{"compound": "hydroxylated monoclinic HfO2 (-111) facet with 2.3 terminal OH and 2.3 μ-OH groups per nm²", "system": "F atom (bonded to N; one of 3 alike) of intact adsorbed NF3, at a coverage of 0.76/nm²", "method": "HSE06 ΔSCF on r2SCAN+rVV10 geometries", "remark": "its lab check passed, but had no case like this; at best metastable, as a reacted form is lower; less sure, as electrons probably drifted into a level that the hole pulls down", "F 1s BE (vs. E_vac of the adsorbate-free surface, one-point calibration to experiment) [eV]": 693.79}
{"compound": "α-cristobalite SiO2(101) with 4.9 Q³ silanols/nm²", "system": "F atom (bonded to Zr; one of 4 alike) of intact adsorbed ZrF4, at a coverage of 0.61/nm²", "method": "PBEsol ΔSCF on r2SCAN+rVV10 geometries", "remark": "its lab check passed, but had no case like this", "F 1s BE (vs. E_vac of the adsorbate-free surface, one-point calibration to experiment) [eV]": 690.93}
{"compound": "pristine Ru(0001)", "system": "F atom (bonded to 3 Ru of the surface) of adsorbed atomic F, at a coverage of 0.99/nm²", "method": "RPBE ΔSCF on r2SCAN+rVV10 geometries", "remark": "its lab check passed, but had no case like this", "Fermi-referenced F 1s XPS binding energy calibrated to a single measured peak [eV]": 683.18}
{"compound": "Si(100)-(2×1), with one H on each dimer atom", "system": "F atom (in C5H3F6O2; bonded to C; one of 6 alike) of reacted hexafluoroacetylacetone (enol) (turned into C5H3F6O2 (with H from the slab, on Si)), coverage 0.85 per nm²", "method": "HSE06 ΔSCF on r2SCAN+rVV10 geometries", "remark": "its lab check passed, but had no case like this; other products may be lower", "F 1s BE (vs. E_vac of the adsorbate-free surface, one-point calibration to experiment) [eV]": 692.79}
{"compound": "amorphous Al2O3 bearing 7.2 fluorine atoms per square nanometer", "system": "surface F atom (bonded to Al; 0.3 Å above the adsorbate-free surface's top heavy atom) beside intact adsorbed NH3, at a coverage of 0.90/nm²", "method": "PBEsol ΔSCF on r2SCAN+rVV10 geometries", "remark": "its lab check passed, but had no case like this; one small patch, and a learned potential made the glass; the surface is metastable, as it has a lower form; a bond of the surface opens", "F 1s BE (vs. E_vac of the adsorbate-free surface, one-point calibration to experiment) [eV]": 691.38}
{"compound": "bare RuAl(110) surface", "system": "F atom (bonded to Al and Ru of the surface) of reacted ClF3 (split into Cl (on Al and Ru), F (on Al and Ru) and 2 × F (on Al)), at a coverage of 1.00/nm²", "method": "RPBE ΔSCF on r2SCAN+rVV10 geometries", "remark": "its lab check passed, but had no case like this; other products may be lower", "Fermi-referenced F 1s XPS binding energy calibrated to a single measured peak [eV]": 684.13}
{"compound": "amorphous Si3N4 (NH2: 4.3 nm⁻², NH: 4.3 nm⁻²)", "system": "F atom (in C4F5; bonded to C; F-C 1.37 Å; one of 3 alike) of reacted hexafluorobutadiene (split into C4F5 (on N) and F (on Si)), at a coverage of 0.86/nm²", "method": "r2SCAN ΔSCF on r2SCAN+rVV10 geometries", "remark": "its lab check passed, but had no case like this; one small patch, and a learned potential made the glass; the surface is metastable, as it has a lower form; other products may be lower; less sure, as electrons probably drifted into a level that the hole pulls down", "F 1s BE (vs. E_vac of the adsorbate-free surface, one-point calibration to experiment) [eV]": 690.97}